Simulation summary

r²SCAN predicts that inverse perovskite AlNTi3 (+3% uniaxial strain parallel to [110]) (remark: without LO-TO splitting) has a highest zone-center phonon of 668 cm⁻¹.

PET-OMAD-S (machine-learned potential) gives MgHgZnTe3 [Imm2] (remark: without LO-TO splitting) a highest zone-center phonon of 268 cm⁻¹.